Formula, Space group, Functional, Result
Sc2HfGaC, P4/mmm, r²SCAN, plasma frequency 3.27 eV; rms Fermi velocity 4.45 ×10⁵ m/s; resistivity times mean free path 20.5 ×10⁻¹⁶ Ω m²; lowest plasma frequency 3.10 eV; highest plasma frequency 3.59 eV; resistivity times mean free path along best axis 17.1 ×10⁻¹⁶ Ω m²
PuIrIn5, "P4/mmm, no. 123", r²SCAN, plasma frequency 2.88 eV; rms Fermi velocity 3.68 ×10⁵ m/s; resistivity times mean free path 24.5 ×10⁻¹⁶ Ω m²; lowest plasma frequency 2.59 eV; highest plasma frequency 3.02 eV; resistivity times mean free path along best axis 23.2 ×10⁻¹⁶ Ω m²
FeNiRhZn, "F-43m, no. 216", r²SCAN, plasma frequency 5.65 eV; rms Fermi velocity 4.32 ×10⁵ m/s; resistivity times mean free path 10.6 ×10⁻¹⁶ Ω m²; spin polarisation of current 87 %
TaNb4Mo5, "P4/mmm, no. 123", r²SCAN, plasma frequency 7.79 eV; rms Fermi velocity 8.30 ×10⁵ m/s; resistivity times mean free path 7.14 ×10⁻¹⁶ Ω m²; lowest plasma frequency 7.31 eV; highest plasma frequency 8.01 eV; resistivity times mean free path along best axis 6.73 ×10⁻¹⁶ Ω m²
Sr3Pd2Al2, "Pbcm, no. 57", r²SCAN, plasma frequency 2.01 eV; rms Fermi velocity 2.61 ×10⁵ m/s; resistivity times mean free path 35.3 ×10⁻¹⁶ Ω m²; lowest plasma frequency 1.30 eV; highest plasma frequency 2.57 eV; resistivity times mean free path along best axis 25.2 ×10⁻¹⁶ Ω m²
TiZnGa2, "P4/mmm, no. 123", r²SCAN, plasma frequency 5.36 eV; rms Fermi velocity 7.86 ×10⁵ m/s; resistivity times mean free path 14.3 ×10⁻¹⁶ Ω m²; lowest plasma frequency 5.26 eV; highest plasma frequency 5.55 eV; resistivity times mean free path along best axis 13.8 ×10⁻¹⁶ Ω m²
WFeRu2, "P4/mmm, no. 123", r²SCAN, plasma frequency 4.81 eV; rms Fermi velocity 4.26 ×10⁵ m/s; resistivity times mean free path 10.2 ×10⁻¹⁶ Ω m²; lowest plasma frequency 4.41 eV; highest plasma frequency 5.00 eV; resistivity times mean free path along best axis 9.68 ×10⁻¹⁶ Ω m²
Ti5MoZn2, I4/mmm, r²SCAN, plasma frequency 3.30 eV; rms Fermi velocity 2.80 ×10⁵ m/s; resistivity times mean free path 13.5 ×10⁻¹⁶ Ω m²; lowest plasma frequency 2.31 eV; highest plasma frequency 3.70 eV; resistivity times mean free path along best axis 11.0 ×10⁻¹⁶ Ω m²
Zn3Ga3Sn, "P63/mmc, no. 194", r²SCAN, plasma frequency 6.89 eV; rms Fermi velocity 9.95 ×10⁵ m/s; resistivity times mean free path 11.1 ×10⁻¹⁶ Ω m²; lowest plasma frequency 6.35 eV; highest plasma frequency 7.86 eV; resistivity times mean free path along best axis 8.89 ×10⁻¹⁶ Ω m²
Sr6Ag3N, "P21/c, no. 14", r²SCAN, plasma frequency 1.36 eV; rms Fermi velocity 2.30 ×10⁵ m/s; resistivity times mean free path 67.2 ×10⁻¹⁶ Ω m²; lowest plasma frequency 1.24 eV; highest plasma frequency 1.44 eV; resistivity times mean free path along best axis 61.7 ×10⁻¹⁶ Ω m²
NbMnAl, "Imma, no. 74", r²SCAN, plasma frequency 1.74 eV; rms Fermi velocity 2.31 ×10⁵ m/s; resistivity times mean free path 41.7 ×10⁻¹⁶ Ω m²; lowest plasma frequency 1.58 eV; highest plasma frequency 1.94 eV; resistivity times mean free path along best axis 32.7 ×10⁻¹⁶ Ω m²
Ba6NiPtAu2, "R3, no. 146", r²SCAN, plasma frequency 1.63 eV; rms Fermi velocity 3.05 ×10⁵ m/s; resistivity times mean free path 60.8 ×10⁻¹⁶ Ω m²; lowest plasma frequency 1.57 eV; highest plasma frequency 1.73 eV; resistivity times mean free path along best axis 55.9 ×10⁻¹⁶ Ω m²
ScCoB2, "Pnma, no. 62", r²SCAN, plasma frequency 1.83 eV; rms Fermi velocity 2.42 ×10⁵ m/s; resistivity times mean free path 38.1 ×10⁻¹⁶ Ω m²; lowest plasma frequency 1.47 eV; highest plasma frequency 2.17 eV; resistivity times mean free path along best axis 29.9 ×10⁻¹⁶ Ω m²
La3Ru2Cu4, "C2/m, no. 12", r²SCAN, plasma frequency 2.84 eV; rms Fermi velocity 3.42 ×10⁵ m/s; resistivity times mean free path 22.1 ×10⁻¹⁶ Ω m²; lowest plasma frequency 2.16 eV; highest plasma frequency 3.52 eV; resistivity times mean free path along best axis 15.1 ×10⁻¹⁶ Ω m²
SmCoSi3, I4mm, r²SCAN, plasma frequency 4.01 eV; rms Fermi velocity 5.56 ×10⁵ m/s; resistivity times mean free path 18.4 ×10⁻¹⁶ Ω m²; lowest plasma frequency 3.39 eV; highest plasma frequency 4.28 eV; resistivity times mean free path along best axis 17.4 ×10⁻¹⁶ Ω m²
CoSi4, "I4/mmm, no. 139", r²SCAN, plasma frequency 5.39 eV; rms Fermi velocity 8.48 ×10⁵ m/s; resistivity times mean free path 15.6 ×10⁻¹⁶ Ω m²; lowest plasma frequency 3.48 eV; highest plasma frequency 6.12 eV; resistivity times mean free path along best axis 12.7 ×10⁻¹⁶ Ω m²
Zr2PtGe2, P4/mbm, r²SCAN, plasma frequency 2.43 eV; rms Fermi velocity 2.41 ×10⁵ m/s; resistivity times mean free path 25.1 ×10⁻¹⁶ Ω m²; lowest plasma frequency 2.34 eV; highest plasma frequency 2.59 eV; resistivity times mean free path along best axis 21.3 ×10⁻¹⁶ Ω m²
AgPd2Se4, "Fd-3m, no. 227", r²SCAN, plasma frequency 2.59 eV; rms Fermi velocity 3.15 ×10⁵ m/s; resistivity times mean free path 25.3 ×10⁻¹⁶ Ω m²
Ag2Cu2AsO6, "C2/m, no. 12", r2SCAN+U, plasma frequency 1.79 eV; rms Fermi velocity 1.86 ×10⁵ m/s; resistivity times mean free path 31.5 ×10⁻¹⁶ Ω m²; lowest plasma frequency 0.55 eV; highest plasma frequency 2.84 eV; resistivity times mean free path along best axis 13.4 ×10⁻¹⁶ Ω m²
Ni6RhZn, Fmmm, r²SCAN, plasma frequency 4.76 eV; rms Fermi velocity 3.44 ×10⁵ m/s; resistivity times mean free path 9.90 ×10⁻¹⁶ Ω m²; lowest plasma frequency 4.71 eV; highest plasma frequency 4.83 eV; resistivity times mean free path along best axis 8.95 ×10⁻¹⁶ Ω m²
BaIn, "Pmma, no. 51", r²SCAN, plasma frequency 3.38 eV; rms Fermi velocity 6.14 ×10⁵ m/s; resistivity times mean free path 27.4 ×10⁻¹⁶ Ω m²; lowest plasma frequency 1.95 eV; highest plasma frequency 5.01 eV; resistivity times mean free path along best axis 12.6 ×10⁻¹⁶ Ω m²
TmZn12, I4/mmm, r²SCAN, plasma frequency 5.95 eV; rms Fermi velocity 10.8 ×10⁵ m/s; resistivity times mean free path 15.7 ×10⁻¹⁶ Ω m²; lowest plasma frequency 5.22 eV; highest plasma frequency 7.19 eV; resistivity times mean free path along best axis 11.1 ×10⁻¹⁶ Ω m²
RuRh5Pt6, Immm, r²SCAN, plasma frequency 4.59 eV; rms Fermi velocity 2.88 ×10⁵ m/s; resistivity times mean free path 7.44 ×10⁻¹⁶ Ω m²; lowest plasma frequency 4.50 eV; highest plasma frequency 4.66 eV; resistivity times mean free path along best axis 7.11 ×10⁻¹⁶ Ω m²
CoNi2Al3, "P4/mmm, no. 123", r²SCAN, plasma frequency 6.11 eV; rms Fermi velocity 7.01 ×10⁵ m/s; resistivity times mean free path 9.53 ×10⁻¹⁶ Ω m²; lowest plasma frequency 5.16 eV; highest plasma frequency 6.54 eV; resistivity times mean free path along best axis 8.19 ×10⁻¹⁶ Ω m²
Ba2PdGa7, "P-4m2, no. 115", r²SCAN, plasma frequency 4.02 eV; rms Fermi velocity 5.18 ×10⁵ m/s; resistivity times mean free path 18.8 ×10⁻¹⁶ Ω m²; lowest plasma frequency 3.20 eV; highest plasma frequency 4.37 eV; resistivity times mean free path along best axis 16.0 ×10⁻¹⁶ Ω m²
Zr6Pd7Ga16, Fm-3m, r²SCAN, plasma frequency 2.71 eV; rms Fermi velocity 3.19 ×10⁵ m/s; resistivity times mean free path 25.9 ×10⁻¹⁶ Ω m²
ZrCo3As2, C2/m, r²SCAN, plasma frequency 1.59 eV; rms Fermi velocity 1.84 ×10⁵ m/s; resistivity times mean free path 40.3 ×10⁻¹⁶ Ω m²; lowest plasma frequency 1.15 eV; highest plasma frequency 2.02 eV; resistivity times mean free path along best axis 27.5 ×10⁻¹⁶ Ω m²
SrCu2Al3, Cmcm, r²SCAN, plasma frequency 3.15 eV; rms Fermi velocity 5.95 ×10⁵ m/s; resistivity times mean free path 32.4 ×10⁻¹⁶ Ω m²; lowest plasma frequency 2.21 eV; highest plasma frequency 3.64 eV; resistivity times mean free path along best axis 25.2 ×10⁻¹⁶ Ω m²
Mg4In3, "I4/mmm, no. 139", r²SCAN, plasma frequency 7.47 eV; rms Fermi velocity 11.8 ×10⁵ m/s; resistivity times mean free path 10.7 ×10⁻¹⁶ Ω m²; lowest plasma frequency 6.24 eV; highest plasma frequency 8.02 eV; resistivity times mean free path along best axis 9.45 ×10⁻¹⁶ Ω m²
Hf3GeB, "Cmcm, no. 63", r²SCAN, plasma frequency 3.35 eV; rms Fermi velocity 3.93 ×10⁵ m/s; resistivity times mean free path 18.2 ×10⁻¹⁶ Ω m²; lowest plasma frequency 2.60 eV; highest plasma frequency 4.45 eV; resistivity times mean free path along best axis 10.7 ×10⁻¹⁶ Ω m²
Ca6Sn2ON, Fm-3m, r²SCAN, plasma frequency 2.93 eV; rms Fermi velocity 3.95 ×10⁵ m/s; resistivity times mean free path 26.4 ×10⁻¹⁶ Ω m²
SrZnIn4, Cmcm, r²SCAN, plasma frequency 4.97 eV; rms Fermi velocity 8.18 ×10⁵ m/s; resistivity times mean free path 17.5 ×10⁻¹⁶ Ω m²; lowest plasma frequency 4.49 eV; highest plasma frequency 5.42 eV; resistivity times mean free path along best axis 15.5 ×10⁻¹⁶ Ω m²